{"formula": "hydroxylated α-Al2O3(0001) with a bridging OH density of 15.3 nm⁻²", "case": "band of the bend of OH bonded to two Al (the highest in wavenumber of 3 such; 6 modes per cell) at the reacting site before the step O-H* + Hf(MeCp)2Me(OMe) → O-Hf(MeCp)2(OMe)* + CH4, A_cell = 1.4 nm²", "xc": "r2SCAN+rVV10", "remark": "such values missed their lab check in r2SCAN+rVV10", "harmonic wavenumber of the band's lowest mode [cm-1]": 891, "harmonic wavenumber of the band's highest mode [cm-1]": 971, "harmonic wavenumber (as seen by a field normal to the surface) [cm-1]": 935, "harmonic wavenumber (as seen by a field parallel to the surface) [cm-1]": 926}
{"formula": "bare InP film surface, (110) orientation", "case": "reaction MoO2Cl2 → MoO2Cl* + Cl* (dissociative adsorption), lateral cell area of 1.47 nm²", "xc": "transition-state theory on rev-vdW-DF2//r2SCAN+rVV10", "remark": "r2SCAN+rVV10 missed its lab check on barriers", "log10 of the rate constant of crossing the barrier in s⁻¹ (from the adsorbed state, 100 °C)": 11.5, "log10 of the rate constant of crossing the barrier in s⁻¹ (from the adsorbed state, 200 °C)": 11.7, "log10 of the rate constant of crossing the barrier in s⁻¹ (from the adsorbed state, 300 °C)": 11.9, "log10 of the rate constant of crossing the barrier in s⁻¹ (from the adsorbed state, 400 °C)": 11.9}
{"formula": "bare tungsten(110)", "case": "reaction C6H6N* + NH3 → aniline + NH2* at a full inhibitor layer of aniline (bound by aniline → C6H6N* + ½ H2; 2.0 per nm²), 1.48 nm² slab cell, gas phase at 10 Pa", "xc": "transition-state theory on rev-vdW-DF2//r2SCAN+rVV10", "remark": "r2SCAN+rVV10 missed its lab check on layers' densities and losses; a higher saddle may lie on the way; the reference surface relaxed to a lower form", "log10 of the net rate per site in s⁻¹, ignoring competing reactions (150 °C)": -12.2, "log10 of the net rate per site in s⁻¹, ignoring competing reactions (250 °C)": -8.5, "log10 of the net rate per site in s⁻¹, ignoring competing reactions (350 °C)": -6.0, "log10 of the net rate per site in s⁻¹, ignoring competing reactions (450 °C)": -4.3}
{"formula": "(110) surface of molybdenum with a 2×1 superstructure of oxygen in threefold hollows at half-monolayer coverage", "case": "intact adsorbed ZnEt2, 0.89 nm⁻² coverage", "xc": "r2SCAN on r2SCAN+rVV10 geometries", "remark": "at best metastable, as a reacted form is lower", "work function with the adsorbate [eV]": 4.60}
{"formula": "bare Ru(0001)", "case": "reaction AcOH → OAc* + H* (by O-H scission; AcOH = acetic acid), 1.01 nm² cell", "xc": "rev-vdW-DF2//r2SCAN+rVV10", "remark": "r2SCAN+rVV10 missed its lab check on barriers", "activation barrier (from the adsorbed state) [eV]": 0.41, "transition-state energy (relative to the separated reactants) [eV]": -0.51}
{"formula": "(2×1)-reconstructed Si(100) carrying one H on every dimer atom", "case": "etch step (*Si)SiF3 + HF(g) + H2O(g) → *SiH + H2O(g) + SiF4(g) (HF breaking the last Si-Si back bond, with H2O as the proton's relay; once the site has reacted with 2 HF), A = 1.18 nm² per surface cell", "xc": "r2SCAN+rVV10", "remark": "this method missed its lab check on barriers", "activation barrier (from the adsorbed state) [eV]": 1.30, "transition-state energy (relative to the separated reactants) [eV]": 0.46, "reverse barrier (from the adsorbed products) [eV]": 2.52}
{"formula": "A-lanthanum sesquioxide", "case": "interstitial H atom (H_{i}), net spin moment: 0 μB for charge +1, 1 μB for charge 0", "xc": "HISS + one-dimensional multiphonon theory with HSE06 coupling", "remark": "one charge is never the lowest (negative U); the carrier changes its orbital on the way; from an extrapolated curve; near or past the s-wave limit, so it only shows fast capture; such values missed their lab check badly, and real capture can be far faster", "direct multiphonon capture cross-section at 300 K (electron capture at charge +1) [cm²]": 1.7e-14}
{"formula": "the gas-phase dissociation BCl2(NMe2)⁻ → BCl2⁻ + NMe2", "xc": "ωB97M-V//ωB97X-D3(BJ)", "remark": "not checked against measurements; the ion is at best metastable; a dipole-bound anion wouldn't show in this basis", "dissociation energy at 0 K [eV]": 3.30}
{"formula": "LaIr2", "sg": "Fd-3m", "case": "r2SCAN structure", "xc": "LAK", "mean Fermi velocity [×10⁵ m/s]": 3.97}
{"formula": "C14 TiZn2", "sg": "P63/mmc", "xc": "r2SCAN+rVV10//rev-vdW-DF2", "remark": "not checked against measurements", "harmonic free energy of formation at 200 °C [eV/atom]": -0.278, "harmonic free energy of formation at 300 °C [eV/atom]": -0.272, "harmonic free energy of formation at 400 °C [eV/atom]": -0.266}
{"formula": "methylated amorphous SiO2 (a model of SiOCH), with 2.8 Si-CH3 and 1.4 OH per nm²", "case": "reaction O-H* + Ru(PhEt)(Et-chd) → O-Ru(PhEt)(Et-chd·H)* (Ru(PhEt)(Et-chd) = (1-ethyl-1,4-cyclohexadiene)(ethylbenzene)ruthenium) at a full inhibitor layer of bis(dimethylamino)dimethylsilane (bound by SiMe2(NMe2)2 + H* → SiC4H12N* + C2H7N; 0.7 per nm²), 1.45 nm² cell, gas at 10 Pa", "xc": "transition-state theory on r2SCAN+rVV10", "remark": "not checked against measurements; one patch of a glass that a learned potential made; the product can fall back, so it assumes a further step that takes 1 s; the slab may have a lower form; with estimated vibrations", "log10 of the net rate per site in s⁻¹, ignoring competing reactions (150 °C)": -17.2, "log10 of the net rate per site in s⁻¹, ignoring competing reactions (250 °C)": -16.2, "log10 of the net rate per site in s⁻¹, ignoring competing reactions (350 °C)": -16.2}
{"formula": "vitreous ZrO2", "case": "reaction Zr-O + NH3 → Zr-NH2 + H-O of one molecule with one Zr-O bond, at one 2.18 Å bond picked for a low product, with the attacked Zr bonded to 6 O, and the leaving O to 4 Zr at angles of 100°, 103° and 106° to the bond", "xc": "r2SCAN on r2SCAN+rVV10 geometries", "remark": "the same calculation in r2SCAN+rVV10 missed its lab check on reaction energies; a learned potential made the glass; other bonds change too; the search is unsure in glasses with a metal; the attacked bond doesn't fully break", "reaction energy (from the free gas and the empty glass, negative if favourable) [eV]": 0.17}